DFT results

Calculations on ZrSiO4 (zirconium silicate) (space group F-43m, cubic) with r2SCAN meta-GGA (remark: doubtful) yield a hole mass (harmonic mean over directions) of 2.111 m_e.